Computed values

Within r²SCAN, an O atom (bonded to 1 In and 2 Zn at 1.94 to 2.06 Å) in amorphous InGaZnO4 of low density (5.24 g/cm³) (defect-free, quenched sample 4) (remark: such values missed their lab check; a learned potential made the glass) is found to have a ¹⁷O C_Q of 5.27 MHz and an asymmetry parameter of the nuclear quadrupole interaction of 0.62.